- NH3/Ru(10-15), 1.35 nm² cell: harmonic free energies on rev-vdW-DF2 (remark: rough, and ignores reactions) θ_eq at 200 °C and 10 Pa NH3 0.7 per nm², θ_eq at 300 °C and 10 Pa NH3 0.7 per nm², θ_eq at 400 °C and 10 Pa NH3 0.0 per nm²
- atomic iodine adsorbed as a layer on Si-terminated Mo5Si3(110), 1.01 nm² cell: harmonic free energies on rev-vdW-DF2 (remark: not checked against measurements; rough, and ignores reactions) θ_eq at 200 °C and 10 Pa I2 7.0 per nm², θ_eq at 300 °C and 10 Pa I2 7.0 per nm², θ_eq at 400 °C and 10 Pa I2 7.0 per nm²
- F adlayer on the mixed Co/Si-terminated CoSi2(110) surface, 1.21 nm² cell: harmonic free energies on RPBE//rev-vdW-DF2 (remark: not checked against measurements; rough, and ignores reactions; a lower bound, as no denser layer was counted) θ_eq at 200 °C and 10 Pa F2 16.5 per nm², θ_eq at 300 °C and 10 Pa F2 16.5 per nm², θ_eq at 400 °C and 10 Pa F2 16.5 per nm²
- an adlayer of atomic I on Hf/N-terminated HfN(100), 1.03 nm² cell: harmonic free energies on r²SCAN+rVV10//rev-vdW-DF2 (remark: not checked against measurements; rough, and ignores reactions; a lower bound, as no denser layer was counted) θ_eq at 200 °C and 10 Pa I2 7.8 per nm², θ_eq at 300 °C and 10 Pa I2 7.8 per nm², θ_eq at 400 °C and 10 Pa I2 7.8 per nm²
- Sc/Si-terminated ScSi(010) surface with a layer of adsorbed NO (lattice parameters c < a < b), 1.16 nm² cell: harmonic free energies on r²SCAN+rVV10//rev-vdW-DF2 (remark: not checked against measurements; rough, and ignores reactions; a lower bound, as no denser layer was counted) θ_eq at 200 °C and 10 Pa NO 8.6 per nm², θ_eq at 300 °C and 10 Pa NO 8.6 per nm², θ_eq at 400 °C and 10 Pa NO 8.6 per nm²